{"compound": "alpha-Pt2Si", "system": "Cu_{Si}, 1/8 substitution", "method": "DFT (r2SCAN)", "mean dopant–neighbour distance over the 8 closest atoms [angstrom]": 2.508}
{"compound": "LuPO4", "space_group": "No. 88", "system": "Ba_{Lu}, 1/4 substitution", "method": "DFT (r2SCAN)", "mean dopant–neighbour distance over the 8 closest atoms [angstrom]": 2.902, "lattice volume change on a per-atom basis [%]": 32.08}
{"compound": "Li4SSe", "space_group": "P4/mmm", "system": "Cl substituting for S, 1 in 4", "method": "DFT (r2SCAN)", "remark": "doubtful", "mean dopant–neighbour distance over the 8 closest atoms [angstrom]": 2.669}
{"compound": "tetragonal scheelite VBiO4", "system": "Zn_{Bi}, 12.5% Zn doping", "method": "DFT (r2SCAN)", "remark": "doubtful: the cells may differ in a second way, such as a distortion that only some of them made, so their differences needn't come from the stated change", "mean dopant–neighbour distance over the 8 closest atoms [angstrom]": 2.462}
{"compound": "Heusler-type Mn3Si", "system": "Zn_{Mn} (next to 8 Mn), 1/24 substitution", "method": "DFT (r2SCAN)", "remark": "doubtful: the cells may be in different spin or electronic states, so their differences needn't come from the stated change", "mean dopant–neighbour distance over the 8 closest atoms [angstrom]": 2.421}
{"compound": "In3Au2Pd3", "space_group": "No. 193", "system": "Hg_{Au}, 1/8 substitution", "method": "DFT (r2SCAN)", "remark": "doubtful: two programs disagree under PBEsol", "mean dopant–neighbour distance over the 8 closest atoms [angstrom]": 2.833}
{"compound": "Pd4Si", "space_group": "No. 43", "system": "Sn_{Si}, 1/6 substitution", "method": "DFT-PBEsol", "mean dopant–neighbour distance over the 8 closest atoms [angstrom]": 2.638, "lattice volume change on a per-atom basis [%]": 0.278}
{"compound": "La2SbTe3", "space_group": "P4/nmm", "system": "P substituting for Te (site 1 of 3), 8.33% P", "method": "DFT (r2SCAN)", "remark": "doubtful: the cell's symmetry or starting geometry may have kept it from a lower structure", "mean dopant–neighbour distance over the 8 closest atoms [angstrom]": 3.229}
{"compound": "Cu5SnAs", "space_group": "P4/mmm", "system": "Pb substituting for As, 1 in 4", "method": "DFT (r2SCAN)", "mean dopant–neighbour distance over the 8 closest atoms [angstrom]": 2.827, "lattice volume change on a per-atom basis [%]": 3.550}
{"compound": "Bi2RuO6", "space_group": "No. 12", "system": "Si_{Bi} (8-fold site), 1/8 substitution", "method": "DFT (r2SCAN)", "remark": "doubtful: the result may have an error that comes from the set-up or the analysis", "mean dopant–neighbour distance over the 8 closest atoms [angstrom]": 2.226}